In3NAs2 (space group Immm) was studied in SCAN, where its density of states within about 0.2 eV of the Fermi level equals 0.238 states/eV per atom. Li4Na2HgPb (space group P4/mmm) (-0.8% biaxial strain in the (001) plane) was studied in WC, where its density of states within about 0.2 eV of the Fermi level equals 0.432 states/eV per atom. As measured, W (Im-3m) has a shear modulus of 150 GPa, a Young's modulus of 400 GPa (bcc), a C11 of 522 GPa and a C12 of 198 GPa (bcc). Within WC, W (space group Im-3m) is found to have a density of states within about 0.2 eV of the Fermi level of 0.458 states/eV per atom, a mean Fermi velocity of 8.166 10⁵ m/s, a shear modulus (Hill average) of 154.2 GPa, a Young's modulus (Hill average) of 399.4 GPa, an elastic constant C11 of 541.8 GPa and an elastic constant C12 of 215.5 GPa. Within optB88-vdW, WReS2Se2 (space group P3m1) is found to have a density of states within about 0.2 eV of the Fermi level of 0.622 states/eV per atom. PtPbCSn (space group P3m1) (on the lattice of GePbCSn) was studied in rev-vdW-DF2, where its density of states within about 0.2 eV of the Fermi level equals 0.542 states/eV per atom. Cu2GaN2I (space group I-4m2) was studied in r2SCAN meta-GGA, where its density of states within about 0.2 eV of the Fermi level equals 0.322 states/eV per atom. Within DFT (PBE), Os (space group P63/mmc) (+1% uniaxial strain along [11-20]) is found to have a density of states within about 0.2 eV of the Fermi level of 0.577 states/eV per atom and a mean Fermi velocity of 7.925 10⁵ m/s. Within DFT (PBEsol), ordered Hf0.5Ti0.5B (space group Pmn21) is found to have a density of states within about 0.2 eV of the Fermi level of 0.508 states/eV per atom.